Simulation summary

Ru(10-10) (clean surface), MoO2Cl2 adsorbed on a full inhibitor layer of aniline (bound by aniline → C6H6N* + ½ H2; 3.3 per nm²), less one molecule per cell,, 0.92 nm² surface unit cell
functional: rev-vdW-DF2//r²SCAN+rVV10
remark: not checked against measurements; its electronic state is in doubt; r2SCAN+rVV10's magnetism here may be an artefact
non-dissociative adsorption energy (negative if bound): -2.11 eV

non-crystalline HfO2 with 6.7 surface OH groups per square nanometer, tris(methylcyclopentadienyl)yttrium adsorbed on a full inhibitor layer of aniline (bound by aniline + OH* → C6H6N* + H2O; 4.2 per nm²), less one molecule per cell,, 1.19 nm² surface unit cell
functional: optB88-vdW//r²SCAN+rVV10
remark: not checked against measurements; one patch of a glass that a learned potential made
non-dissociative adsorption energy (negative if bound): -1.23 eV

amorphous SiO2 with 4.1 OH per nm², Si(NCO)4 adsorbed on a full inhibitor layer of (dimethylamino)trimethylsilane (bound by SiMe3(NMe2) + H* → SiC3H9* + C2H7N; 2.8 per nm²), less one molecule per cell,, 1.45 nm² cell
functional: r²SCAN+rVV10
remark: not checked against measurements; one patch of a glass that a learned potential made; the slab has a lower form
non-dissociative adsorption energy (negative if bound): -0.92 eV

bare W(110), methoxo(methyl)bis(methylcyclopentadienyl)hafnium adsorbed on a full inhibitor layer of aniline (bound by aniline → C6H6N* + ½ H2; 2.7 per nm²), 1.48 nm² cell
functional: r²SCAN+rVV10
remark: not checked against measurements
non-dissociative adsorption energy (negative if bound): -1.00 eV